DFT results

With HSE06, we obtain for CdPbBr$_{6}$ (R$\bar{3}$) a computed min. direct gap of 1.161 eV, a hole effective mass (harmonic mean over directions) of 0.764 m_e, a modulus of rigidity (Hill average) of 9.27 GPa, a Hill Young's modulus E$_{H}$ of 23.63 GPa, an elastic stiffness coefficient c$_{11}$ of 25.18 GPa and an elastic stiffness coefficient c$_{12}$ of 8.06 GPa.